DFT results

DFT-r2SCAN run on Zn3Te2Se (Imm2), (010) surface finished: E_surf = 0.30 J m⁻²
r2SCAN+rVV10 run on tetragonal CuBe2GaTe4 (No. 121) finished: ΔHf = -0.37 eV/atom
r2SCAN+rVV10 run on monoclinic Cu2HgSiSe2S2 (No. 5) finished: theoretical density = 5.85 g cm⁻³, signed distance to the hull of all other phases (positive above) = 21 meV atom⁻¹, atomization energy per atom = 3.59 eV/atom
r2SCANh run on monoclinic Lu7YTa8O32 (No. 5) finished: calculated E_gap = 5.55 eV
r2SCAN+rVV10 run on trigonal BaMg2Sb2 (No. 164) finished: B0 = 41 GPa
DFT-r2SCAN run on tetragonal Ni6AlGe (No. 123) finished: B0 = 209 GPa
DFT-r2SCAN run on orthorhombic CaZnO2 (No. 62) finished: theoretical density = 4.80 g cm⁻³, signed distance to the hull of all other phases (positive above) = 34 meV atom⁻¹, atomization energy per atom = 4.69 eV/atom
r2SCAN+rVV10 run on monoclinic AgMg2InSe4 (No. 8) finished: B0 = 47 GPa
DFT-r2SCAN run on orthorhombic BaPdAs2 (1 1 1) surface (No. 63) finished: E_surf = 0.68 J m⁻²
DFT-r2SCAN run on orthorhombic Ca2PN3 (No. 36) finished: B0 = 127 GPa
DFT-HSE06 run on BaThO3 (Pm-3m) finished: calculated direct gap Eg^dir = 4.62 eV
DFT-r2SCAN run on monoclinic Ti4Ta2C5 (No. 12) finished: theoretical density = 8.09 g cm⁻³, signed distance to the hull of all other phases (positive above) = -25 meV atom⁻¹, atomization energy per atom = 7.57 eV/atom, density of states at the Fermi energy = 0.32 per eV per atom
r2SCAN+rVV10 run on triclinic MnB12S11O54 (No. 1) finished: ΔHf = -1.77 eV/atom
DFT-r2SCAN run on orthorhombic TlCu2O2 (No. 74) finished: ΔHf = -0.67 eV/atom
DFT-HSE06 run on Cd2Si2As3P (C2) finished: calculated direct gap Eg^dir = 1.72 eV
DFT-r2SCAN run on orthorhombic TiPdAu2 (No. 59) finished: ΔHf = -0.48 eV/atom
r2SCAN+rVV10 run on BaGa2Se2S2 (Cccm) finished: ΔHf = -1.33 eV/atom
DFT-r2SCAN run on Mn5Co6Ga (Cmmm) finished: RMS Fermi velocity vF,rms = 2.47 10⁵ m/s
DFT-r2SCAN run on SrCoAl4 (Pmma) finished: theoretical density = 3.74 g cm⁻³, signed distance to the hull of all other phases (positive above) = 26 meV atom⁻¹, atomization energy per atom = 3.84 eV/atom, density of states at the Fermi energy = 0.36 per eV per atom
DFT-r2SCAN run on orthorhombic BaGd2O4 (No. 62) finished: elongation of the Wulff shape = 1.1, particle flatness (Wulff model) = 1.088, percentage of total facet area from the dominant form in the equilibrium morphology = 23 %, average surface energy of the equilibrium crystal shape = 1.01 J m⁻², energy of formation of a 5 nm nanocrystal = -3.348 eV/atom, degree of sphericity of the equilibrium crystal habit = 0.93
r2SCANh run on cubic Mg27Se26S (No. 225) finished: ΔHf = -1.51 eV/atom
r2SCAN+rVV10 run on orthorhombic Sr3Ag3In8 (No. 71) finished: cell volume per atom = 25.3 Å3/atom
r2SCAN+rVV10 run on rhombohedral SrSn3Se4 (No. 166) finished: cell volume per atom = 28.0 Å3/atom
DFT-r2SCAN run on Sr3PdSb2 (Pnma) finished: shear modulus = 23 GPa, Young's modulus of elasticity = 58 GPa